Simulation summary

1. RuNi3Si8 (space group Fmmm, #69), neutral Ni self-interstitial, vs. pure elements, 24 atoms/cell: PET-OMat-S (machine-learned potential) energy of formation -0.12 eV
2. Hf3Ta2Ga3 (space group P-31m), neutral Ta-on-Ga antisite, 48-atom cell, from the pure elements: PET-OMat-S (machine-learned potential) energy of formation 1.75 eV
3. TiNb3Co7Cu (space group Cm), neutral Co vacancy (next to 6 Co), 36-atom cell, from the pure elements: hybrid DFT (HSE06) (remark: doubtful: it includes the strain energy of another functional's geometry) energy of formation -11.56 eV
4. Mg2MnAu9 (space group P4/mmm), neutral N interstitial, 24-atom cell, from the pure elements: rMS-RPBEl (remark: doubtful: it includes the strain energy of another functional's geometry) energy of formation 3.05 eV
5. Bi2Sb4Te9 (space group P3m1, #156), neutral Te-site vacancy (site 3 of 9), vs. pure elements, 45 atoms/cell: DFT (r2SCAN) (remark: doubtful: it includes the strain energy of another functional's geometry) energy of formation 1.57 eV
6. TaNb4Si3 (space group C2/c), neutral Nb-on-Ta antisite, 32-atom cell, from the pure elements: r2SCAN+SOC (remark: doubtful: it includes the strain energy of another functional's geometry) energy of formation -0.09 eV
7. In3Al2Sb5 (space group Cm, #8), neutral Sb-site vacancy (site 2 of 5), vs. pure elements, 30 atoms/cell: vdW-DF2 (remark: doubtful: it includes the strain energy of another functional's geometry) energy of formation 0.42 eV
8. Pt2Pd5 (space group C2/m), neutral Pd vacancy (next to 9 Pd and 3 Pt), 28-atom cell, Pd-rich: DFT-PBEsol energy of formation 1.40 eV
9. CuAlSe2 (space group P42/m, #84), neutral Al-site vacancy, vs. pure elements, 32 atoms/cell: hybrid DFT (HSE06) (remark: doubtful: it includes the strain energy of another functional's geometry) energy of formation 5.22 eV
10. Be17Ta2 (space group R-3m), neutral Be vacancy (10-fold site), 38-atom cell, Ta-rich: hybrid DFT (HSE06) (remark: doubtful: it includes the strain energy of another functional's geometry) energy of formation 1.40 eV
11. MgHg3Se2Te2 (space group Pmm2), neutral Cu interstitial, 32-atom cell, from the pure elements: DFT-PBEsol energy of formation 1.24 eV
12. Cd3S2Se (space group P63mc, #186), neutral Se-site vacancy, vs. pure elements, 36 atoms/cell: DFT (r2SCAN) energy of formation 2.96 eV
13. ThAsS (space group P4/nmm, #129), neutral S-site vacancy, vs. pure elements, 24 atoms/cell: DFT (r2SCAN) energy of formation 4.87 eV
14. Nb5Mn (space group P4/mmm, #123), neutral Mn-site vacancy, Nb-rich case, periodic cell with 24 atoms: PET-OMat-S (machine-learned potential) energy of formation 2.20 eV
15. Mg2Sc6N (space group Fm-3m), neutral Mg-on-Sc antisite, 36-atom cell, from the pure elements: SevenNet-0 (machine-learned potential) energy of formation 0.06 eV
16. TiMo3C2N2 (space group P3m1), neutral Mo vacancy (site 1 of 3), 32-atom cell, from the pure elements: DFT-PBEsol energy of formation 5.77 eV